1. beta-diniobium nitride (space group P-31m): BLYP computed E_gap 0.00 eV [experimental value: Nb2N (hexagonal, P63/mmc): band gap = 0 eV (a metal, no gap)]
2. tetragonal CuFe2Pd3 (space group P4/mmm): r²SCAN+SOC magnetization M 1.20 μB/atom
3. A15 IrV3 (space group Pm-3n): LDA mean density of states in a window of roughly ±0.2 eV centred on E_F 0.672 states/eV per atom
4. orthorhombic Ag2CdGeS2Te2 (space group Fmm2): MS0 (remark: doubtful: it includes the strain energy of another functional's geometry) formation enthalpy -0.22 eV atom⁻¹
5. Ti3C2 (space group C2/m): optB86b-vdW (remark: doubtful: it includes the strain energy of another functional's geometry) formation enthalpy -0.88 eV atom⁻¹
6. monoclinic BaS2Sn (space group Pm): PBEsol softest optical mode frequency at q = 0 (negative if unstable) 63.73 cm^-1
7. tetragonal GaIn2N4Y (space group P-42m): r2SCAN harmonic mean of the directional hole effective masses 1.172 m_0
8. tetragonal ordered In0.4Al0.6As (space group I-4m2): r2SCAN (remark: without LO-TO splitting) maximum zone-center phonon frequency (no LO-TO splitting) 375 cm^-1
9. monoclinic antimony(III,V) oxide (space group C2/m): rVV10 softest optical mode frequency at q = 0 (negative if unstable) -27.85 cm^-1
10. hexagonal AuGaZr (space group P63/mmc): SCAN+rVV10 formation enthalpy -0.82 eV atom⁻¹
11. rhombohedral ordered Cs0.5K0.5H (space group R3m), on the lattice of RbKH2: r2SCAN static dielectric constant 6.6
12. trigonal As7Ga8N (space group P3m1): PBEsol Γ-point frequency of the computational cell's topmost phonon branch 504.8 cm^-1, mixing energy relative to GaN and GaAs in the P63mc structure 89.45 meV/atom
13. rhombohedral NaPSe2 (space group R-3m): PET-OMat-S (machine-learned potential) formation enthalpy -0.36 eV atom⁻¹
14. cubic ordered Sc0.25In0.75N (space group P-43m): rSCAN computed lowest direct bandgap 1.452 eV
15. monoclinic Ba2Ca2GeSiTe8 (space group Pm): GW (G₀W₀@r²SCAN) computed lowest direct bandgap 1.865 eV
16. monoclinic In7Sn3 (space group C2/m): SevenNet-0 (machine-learned potential) (remark: doubtful: it relaxed to a cell whose proportions differ from the given one's by over 8%) formation enthalpy -0.01 eV atom⁻¹